Calculated properties

Formula, Space group, System, Functional, Result
trigonal Cs₂Hf₆P₃Te₆, "P3̄1m, trigonal", -, r²SCAN+rVV10, theoretical density 7.59 g/cm³; signed distance to the hull of all other phases (positive above) -14 meV atom⁻¹; cohesive energy (E_coh) 5.21 eV atom⁻¹; Fermi-level density of states 0.29 per eV per atom
tetragonal Nb₂TcB₂, "P4/mbm, tetragonal", -, r²SCAN, theoretical density 8.50 g/cm³; signed distance to the hull of all other phases (positive above) -29 meV atom⁻¹; cohesive energy (E_coh) 7.05 eV atom⁻¹; Fermi-level density of states 0.39 per eV per atom
CsRbTe2O2F10, P1, -, r²SCAN, theoretical density 4.14 g/cm³; signed distance to the hull of all other phases (positive above) 2 meV atom⁻¹; cohesive energy (E_coh) 3.54 eV atom⁻¹
trigonal Al₃NbO₄(PO₄)₂, "P3₁, trigonal", -, r²SCAN, theoretical density 2.73 g/cm³; signed distance to the hull of all other phases (positive above) 43 meV atom⁻¹; cohesive energy (E_coh) 6.12 eV atom⁻¹
tetragonal V₅B₆, "I4₁/amd, tetragonal", -, revTPSS, theoretical density 5.64 g/cm³; Fermi-level density of states 0.35 per eV per atom
monoclinic Hf₆C₅H, "C2/m, monoclinic", NM calculation, r²SCAN, theoretical density 12.53 g/cm³; cohesive energy (E_coh) 7.56 eV atom⁻¹; Fermi-level density of states 0.259 per eV per atom
AgMn2Si2Te6, P-31c, -, r²SCAN, theoretical density 5.70 g/cm³; signed distance to the hull of all other phases (positive above) 59 meV atom⁻¹; cohesive energy (E_coh) 3.17 eV atom⁻¹; Fermi-level density of states 0.35 per eV per atom
rhombohedral Sn₂PBr, "R3̄m, rhombohedral", -, r²SCAN+rVV10, theoretical density 5.37 g/cm³; signed distance to the hull of all other phases (positive above) 98 meV atom⁻¹; cohesive energy (E_coh) 3.24 eV atom⁻¹; Fermi-level density of states 0.09 per eV per atom
hexagonal Nb₂SiSe₂, "P6₃/mmc, hexagonal", -, r²SCAN, theoretical density 6.18 g/cm³; signed distance to the hull of all other phases (positive above) 211 meV atom⁻¹; cohesive energy (E_coh) 5.21 eV atom⁻¹; Fermi-level density of states 0.39 per eV per atom
monoclinic Mg₂HfTiN₄, "P2/m, monoclinic", -, r²SCAN+rVV10, theoretical density 6.57 g/cm³; signed distance to the hull of all other phases (positive above) 30 meV atom⁻¹; cohesive energy (E_coh) 5.96 eV atom⁻¹
orthorhombic CoGeTe, "Pbca, orthorhombic", -, r²SCAN, theoretical density 8.09 g/cm³; signed distance to the hull of all other phases (positive above) 19 meV atom⁻¹; cohesive energy (E_coh) 3.74 eV atom⁻¹
tetragonal dinickel germanide, "P4/nmm, tetragonal", -, r²SCAN, theoretical density 8.69 g/cm³; cohesive energy (E_coh) 4.63 eV atom⁻¹; Fermi-level density of states 0.261 per eV per atom
cubic HfRh₃B, "Pm3̄m, cubic", -, r²SCAN, theoretical density 12.03 g/cm³; signed distance to the hull of all other phases (positive above) 43 meV atom⁻¹; cohesive energy (E_coh) 6.59 eV atom⁻¹; Fermi-level density of states 0.02 per eV per atom
rhombohedral Ba₇Hf₆Nb₂O₂₄, "R3̄m, rhombohedral", -, HSE, theoretical density 7.66 g/cm³; signed distance to the hull of all other phases (positive above) 10 meV atom⁻¹
triclinic La₈Mo₈O₃₅, "P1̄, triclinic", -, r²SCAN+U, theoretical density 5.76 g/cm³; signed distance to the hull of all other phases (positive above) 65 meV atom⁻¹
cubic PaAl₃, "Pm3̄m, cubic", -, r²SCAN, theoretical density 6.57 g/cm³; signed distance to the hull of all other phases (positive above) 30 meV atom⁻¹; cohesive energy (E_coh) 4.54 eV atom⁻¹; Fermi-level density of states 1.18 per eV per atom